First-principles data

We ran r2SCAN meta-GGA on Co<sub>2</sub>HfSc in P4/mmm, no. 123 and found that its lattice constant a is 3.153 Å, its unit-cell parameter c is 6.319 Å, its D<sub>calc</sub> is 9.023 g/cm^3, its mean nearest-neighbour distance is 2.717 Å and its shortest interatomic distance is 2.700 Å.
In experiments on SeO3 (tetragonal, P-421c), the density is 3.44 g/cm³ (298 K). We ran r2SCAN meta-GGA on SeO<sub>3</sub> in P6<sub>3</sub>22, no. 182 and found that its lattice constant a is 4.510 Å, its unit-cell parameter c is 4.166 Å, its D<sub>calc</sub> is 5.745 g/cm^3, its mean nearest-neighbour distance is 1.833 Å and its mean bond length at the Se site for 6-fold coordination is 1.833 Å.
We ran r2SCAN meta-GGA on S substituting for P (next to 4 Nb and 2 Ta) in TaNbP2 in Pc (12.5% S) and found that its lattice constant a is 4.705 Å, its b-axis lattice constant is 9.410 Å, its unit-cell parameter c is 6.172 Å, its ⟨d<sub>NN</sub>⟩ (dopant site, 6-fold coordination) is 2.535 Å and its relative change in volume per atom is -0.403 %.
We ran r2SCAN meta-GGA on a Bi-for-Ge substitution (Bi<sub>Ge</sub>) (site 1 of 3) in BaSi2-type BaGe<sub>2</sub> (1 in 32) and found that its lattice constant a is 9.156 Å, its b-axis lattice constant is 6.872 Å, its unit-cell parameter c is 11.75 Å, its ⟨d<sub>NN</sub>⟩ (dopant site, 3-fold coordination) is 2.828 Å and its relative change in volume per atom is 0.610 %.
We ran r2SCAN meta-GGA on a Bi-for-Si substitution (Bi<sub>Si</sub>) in C40 CrSi<sub>2</sub> in P6<sub>2</sub>22, no. 180 (1 in 18) and found that its lattice constant a is 4.445 Å, its unit-cell parameter c is 6.411 Å, its ⟨d<sub>NN</sub>⟩ (dopant site, 10-fold coordination) is 2.655 Å and its relative change in volume per atom is 5.281 %.
We ran r2SCAN meta-GGA on a Sn-for-As substitution (Sn<sub>As</sub>) in filled skutterudite Ru<sub>4</sub>LaAs<sub>12</sub> in Im-3, no. 204 (1 in 24) and found that its lattice constant a is 8.584 Å, its ⟨d<sub>NN</sub>⟩ (dopant site, 4-fold coordination) is 2.642 Å and its relative change in volume per atom is 1.377 %.
When TiCs<sub>2</sub>P<sub>2</sub> in Ibam, no. 72 is calculated with r2SCAN meta-GGA, the lattice constant a is 7.701 Å, the b-axis lattice constant is 14.20 Å and the unit-cell parameter c is 6.476 Å.
When a Ni-for-Rh substitution (Ni<sub>Rh</sub>) (14-fold site) in ZnRh<sub>3</sub>Hf<sub>4</sub> in I4/mmm, no. 139 (1 in 12) is calculated with r2SCAN meta-GGA, the lattice constant a is 4.615 Å, the unit-cell parameter c is 13.12 Å, the ⟨d<sub>NN</sub>⟩ (dopant site, 14-fold coordination) is 3.023 Å and the relative change in volume per atom is -0.683 %.
We ran rVV10 on SnH2F2 in P21 and found that its lattice constant a is 5.241 Å, its b-axis lattice constant is 5.229 Å and its unit-cell parameter c is 5.694 Å.
We ran DFT (PBEsol) on a (100) film of BaSr8Ca4 (about 7 Å thick (on the ordered crystal's own axes)) and found that its lattice constant a is 5.828 Å, its b-axis lattice constant is 14.76 Å, its mean nearest-neighbour distance is 3.942 Å and its thickness between the outermost atoms is 6.666 Å.
We ran DFT (PBEsol) on an Ag-for-Cu substitution (Ag<sub>Cu</sub>) (site 1 of 3) in Cu<sub>4</sub>Ca<sub>3</sub> in R-3, no. 148 (1 in 16) and found that its lattice constant a is 13.57 Å, its unit-cell parameter c is 5.374 Å, its ⟨d<sub>NN</sub>⟩ (dopant site, 8-fold coordination) is 2.884 Å and its relative change in volume per atom is 1.116 %.
We ran r2SCAN meta-GGA on a S-for-Br substitution (S<sub>Br</sub>) (4-fold site) in PbCsBr<sub>3</sub> in Cmcm, no. 63 (1 in 18) and found that its lattice constant a is 4.517 Å, its b-axis lattice constant is 15.07 Å, its unit-cell parameter c is 11.26 Å, its ⟨d<sub>NN</sub>⟩ (dopant site, 2-fold coordination) is 2.643 Å and its relative change in volume per atom is -1.500 %.
We ran r2SCAN meta-GGA on a Be-for-Pd substitution (Be<sub>Pd</sub>) (next to 2 Pd and 8 Ti) in Pd<sub>5</sub>Ti<sub>3</sub> in P4/mmm, no. 123 (20% Be) and found that its lattice constant a is 3.222 Å, its unit-cell parameter c is 11.31 Å, its ⟨d<sub>NN</sub>⟩ (dopant site, 10-fold coordination) is 2.651 Å and its relative change in volume per atom is -4.388 %.
We ran r2SCAN meta-GGA on Sb substituting for Si in CdSiN2 in I-42d (1 in 8) and found that its lattice constant a is 4.850 Å, its unit-cell parameter c is 8.350 Å, its ⟨d<sub>NN</sub>⟩ (dopant site, 4-fold coordination) is 1.999 Å and its relative change in volume per atom is 4.390 %.
We ran r2SCAN meta-GGA on SnIn<sub>2</sub>TeO<sub>8</sub> in Cmmm, no. 65 and found that its lattice constant a is 6.654 Å, its b-axis lattice constant is 6.954 Å, its unit-cell parameter c is 6.426 Å, its D<sub>calc</sub> is 6.746 g/cm^3, its mean nearest-neighbour distance is 1.973 Å and its shortest interatomic distance is 1.915 Å.
When a Si-for-Ge substitution (Si<sub>Ge</sub>) in GeAs<sub>2</sub>Te<sub>4</sub> in R-3m, no. 166 (1 in 4) is calculated with r²SCAN+rVV10, the lattice constant a is 4.075 Å, the unit-cell parameter c is 40.32 Å, the ⟨d<sub>NN</sub>⟩ (dopant site, 6-fold coordination) is 2.873 Å and the relative change in volume per atom is -0.502 %.
When a Pt-for-Co substitution (Pt<sub>Co</sub>) in ZrCo<sub>2</sub>Si<sub>2</sub> in I4/mmm, no. 139 (1 in 10) is calculated with r2SCAN meta-GGA, the lattice constant a is 3.735 Å, the unit-cell parameter c is 9.704 Å, the ⟨d<sub>NN</sub>⟩ (dopant site, 4-fold coordination) is 2.350 Å and the relative change in volume per atom is 1.947 %.
When Cr substituting for Fe (site 2 of 2) in FeSi2 in Cmce (1 in 8) is calculated with r2SCAN meta-GGA, the lattice constant a is 9.801 Å, the b-axis lattice constant is 7.753 Å, the unit-cell parameter c is 7.795 Å, the ⟨d<sub>NN</sub>⟩ (dopant site, 8-fold coordination) is 2.415 Å and the relative change in volume per atom is 1.010 %.
When Y8As4P3S in R-3m is calculated with r2SCAN meta-GGA, the lattice constant a is 8.110 Å and the unit-cell parameter c is 19.86 Å.
When a Co-for-In substitution (Co<sub>In</sub>) in In<sub>2</sub>Pt in Fm-3m, no. 225 (1 in 16) is calculated with r2SCAN meta-GGA, the lattice constant a is 6.371 Å, the ⟨d<sub>NN</sub>⟩ (dopant site, 4-fold coordination) is 2.698 Å and the relative change in volume per atom is -1.516 %.
When Re substituting for Ge in Fe3Ge in Pm-3m (1 in 8) is calculated with r2SCAN meta-GGA (remark: doubtful), the lattice constant a is 3.665 Å, the ⟨d<sub>NN</sub>⟩ (dopant site, 12-fold coordination) is 2.618 Å and the relative change in volume per atom is -0.083 %.
We ran r2SCAN meta-GGA on GeSi<sub>8</sub>C in Cm, no. 8 and found that its lattice constant a is 19.36 Å, its b-axis lattice constant is 3.698 Å, its unit-cell parameter c is 5.233 Å and its cell angle beta (conventional cell) is 105.6 deg.
We ran r2SCAN meta-GGA on AgIn<sub>2</sub>AsTe<sub>2</sub> in I-4m2 and found that its lattice constant a is 4.451 Å, its unit-cell parameter c is 19.43 Å, its D<sub>calc</sub> is 5.758 g/cm^3, its mean nearest-neighbour distance is 2.722 Å and its mean bond length at the As site for 4-fold coordination is 2.670 Å.
When Pb substituting for Mg in MgTi2Sn in P4/mmm (25% Pb) is calculated with r2SCAN meta-GGA, the lattice constant a is 4.218 Å, the unit-cell parameter c is 4.260 Å, the ⟨d<sub>NN</sub>⟩ (dopant site, 12-fold coordination) is 3.021 Å and the relative change in volume per atom is 1.659 %.
When AlRh<sub>2</sub>Mg<sub>2</sub> in P4/mbm, no. 127 is calculated with r2SCAN meta-GGA, the lattice constant a is 6.299 Å, the unit-cell parameter c is 4.126 Å, the D<sub>calc</sub> is 5.709 g/cm^3, the mean nearest-neighbour distance is 2.523 Å and the shortest interatomic distance is 2.419 Å.
We ran r2SCAN meta-GGA on Hf3TaFe4 in P4/mmm and found that its lattice constant a is 3.108 Å, its unit-cell parameter c is 12.48 Å, its D<sub>calc</sub> is 12.95 g/cm^3, its mean nearest-neighbour distance is 2.680 Å and its shortest interatomic distance is 2.643 Å.
When a (0001)-oriented slab of Co<sub>3</sub>Fe<sub>2</sub> (about 8 Å thick ({111} on the underlying cubic axes)) is calculated with DFT (PBEsol), the lattice constant a is 3.938 Å, the mean nearest-neighbour distance is 2.329 Å and the thickness between the outermost atoms is 6.928 Å.
When a Cu-for-Mg substitution (Cu<sub>Mg</sub>) in GaMg<sub>2</sub>PN<sub>4</sub> in Pmn2<sub>1</sub>, no. 31 (25% Cu) is calculated with r2SCAN meta-GGA, the lattice constant a is 6.072 Å, the b-axis lattice constant is 5.637 Å, the unit-cell parameter c is 5.071 Å, the ⟨d<sub>NN</sub>⟩ (dopant site, 4-fold coordination) is 2.036 Å and the relative change in volume per atom is -1.221 %.
When a Hg-for-Ga substitution (Hg<sub>Ga</sub>) (site 2 of 3) in AlGaO<sub>3</sub> in Cm, no. 8 (1 in 9) is calculated with HSE06 hybrid DFT, the lattice constant a is 16.01 Å, the b-axis lattice constant is 3.102 Å, the unit-cell parameter c is 6.152 Å, the ⟨d<sub>NN</sub>⟩ (dopant site, 6-fold coordination) is 2.244 Å and the relative change in volume per atom is 1.899 %.
When AlIn<sub>2</sub>PAs<sub>2</sub> in P3m1, no. 156 is calculated with r2SCAN meta-GGA, the lattice constant a is 4.166 Å and the unit-cell parameter c is 20.47 Å.
We ran r2SCAN meta-GGA on Bi substituting for Sn in MgGa2SnN4 in I-42m (1 in 4) and found that its lattice constant a is 4.669 Å, its unit-cell parameter c is 9.415 Å, its ⟨d<sub>NN</sub>⟩ (dopant site, 4-fold coordination) is 2.215 Å and its relative change in volume per atom is 1.776 %.
We ran r2SCAN meta-GGA on LiNaRb<sub>2</sub>Te<sub>2</sub> in P-4m2, no. 115 and found that its lattice constant a is 5.095 Å and its unit-cell parameter c is 8.144 Å.